First-principles data

## tetragonal PtSi<sub>3</sub>Y (I4mm)
r²SCAN results
ω<sub>log</sub> (r2SCAN): 15.5 meV
intrinsic London penetration depth calculated with r²SCAN: 52 nm
intrinsic coherence length ξ<sub>0</sub> from r²SCAN: 107 nm
superconducting gap variation over the Fermi surface (r2SCAN): 57 %
electron–phonon coupling constant times mean square phonon energy in r2SCAN: 372 meV²

## tetragonal BaOs<sub>2</sub>P<sub>2</sub> (I4/mmm)
r²SCAN results
ω<sub>log</sub> (r2SCAN): 14.3 meV
electron–phonon coupling constant times mean square phonon energy in r2SCAN: 145 meV²

## rhombohedral ordered LuSe<sub>0.75</sub>S<sub>0.25</sub> (R-3m)
r²SCAN results
ω<sub>log</sub> (r2SCAN): 8.8 meV
intrinsic London penetration depth calculated with r²SCAN: 60 nm
intrinsic coherence length ξ<sub>0</sub> from r²SCAN: 287 nm
superconducting gap variation over the Fermi surface (r2SCAN): 65 %
electron–phonon coupling constant times mean square phonon energy in r2SCAN: 98 meV²

## hexagonal AlBaSi (P-6m2)
r²SCAN results
ω<sub>log</sub> (r2SCAN): 12.7 meV
intrinsic London penetration depth calculated with r²SCAN: 77 nm
intrinsic coherence length ξ<sub>0</sub> from r²SCAN: 95 nm
superconducting gap variation over the Fermi surface (r2SCAN): 30 %
electron–phonon coupling constant times mean square phonon energy in r2SCAN: 197 meV²

## orthorhombic InNb<sub>4</sub>Ti (Cmmm)
r²SCAN results
ω<sub>log</sub> (r2SCAN): 14.2 meV
intrinsic London penetration depth calculated with r²SCAN: 64 nm
intrinsic coherence length ξ<sub>0</sub> from r²SCAN: 59 nm
superconducting gap variation over the Fermi surface (r2SCAN): 42 %
electron–phonon coupling constant times mean square phonon energy in r2SCAN: 225 meV²
B<sub>c</sub>(0 K): 68 mT

## hexagonal Mo<sub>4</sub>P<sub>5</sub>Re (P-6m2)
r²SCAN results
ω<sub>log</sub> (r2SCAN): 21.8 meV
intrinsic London penetration depth calculated with r²SCAN: 50 nm
intrinsic coherence length ξ<sub>0</sub> from r²SCAN: 1123 nm
superconducting gap variation over the Fermi surface (r2SCAN): 179 %
electron–phonon coupling constant times mean square phonon energy in r2SCAN: 341 meV²

## Li3Al (I4/mmm)
r²SCAN results
ω<sub>log</sub> (r2SCAN): 19.0 meV
intrinsic London penetration depth calculated with r²SCAN: 47 nm
intrinsic coherence length ξ<sub>0</sub> from r²SCAN: 350 nm
superconducting gap variation over the Fermi surface (r2SCAN): 22 %
electron–phonon coupling constant times mean square phonon energy in r2SCAN: 351 meV²

## hexagonal Ge<sub>2</sub>Hf<sub>3</sub>Tc<sub>3</sub>Zn (P-62m)
r²SCAN results
ω<sub>log</sub> (r2SCAN): 13.1 meV
intrinsic London penetration depth calculated with r²SCAN: 119 nm
clean-limit coherence length: 55 nm
superconducting gap variation over the Fermi surface (r2SCAN): 75 %
electron–phonon coupling constant times mean square phonon energy in r2SCAN: 166 meV²